gaseous SbCl, name: antimony monochloride by ωB97X-D3(BJ) -> q<sub>Hirshfeld</sub>(Sb) 0.19 e, q<sub>Hirshfeld</sub>(Cl) -0.19 e, Sb Hirshfeld spin population 1.83, Cl Hirshfeld spin population 0.17
TaBe12 [I4/mmm], r2SCAN structure by PBEsol -> ρ₀λ product along a (constant mean free path approximation) 19.5 ×10⁻¹⁶ Ω m², c-axis ρ₀λ figure of merit in the constant-mean-free-path approximation 11.3 ×10⁻¹⁶ Ω m², ratio λ/⟨σ⟩ of mean free path to direction-averaged conductivity (constant λ) 15.7 ×10⁻¹⁶ Ω m²
ZrCl<sub>4</sub> on an initially clean TiO<sub>2</sub>(101) surface, anatase polymorph, undissociated, 0.86 molecules/nm² by RPA+rSE@PBEsol//r²SCAN+rVV10 (remark: not checked against measurements) -> ΔE<sub>ads</sub> (negative means binding) -3.21 eV
cyclo[C(C(CH2)(CH3))CHCHC(CH3)CHCH] adsorbed on Ru(0001) by optB88-vdW//rev-vdW-DF2 (remark: the same calculation in rev-vdW-DF2 missed its lab check) -> binding energy to the surface (negative if bound) -3.63 eV, energy of formation from CH<sub>4</sub>(g) and H<sub>2</sub>(g) 6.22 eV